{"formula": "AgVP2S6", "sg": "P2/c", "xc": "r²SCAN+rVV10", "bulk modulus B [GPa]": 32}